DFT results

CdTe:Cu (F-43m, N_Cu = 4.5×10²⁰ cm⁻³, 3.12% of Cd sites), periodic array of neutral dopants, at the undoped r2SCAN+rVV10 lattice, no spin-orbit coupling
functional: LAK on r2SCAN geometries
remark: not checked against measurements
mean position of the majority-spin Cu d level within the valence band, referenced to Ev: -0.32 eV
bottom of the majority-spin Cu d level in the valence band (above the valence band edge): -0.54 eV
upper bound of the majority-spin Cu d resonance in the valence band relative to the VBM: -0.27 eV
occupation of the majority-spin Cu d level in the valence band: 100 %
share on Cu of the majority-spin Cu d level in the valence band: 31 %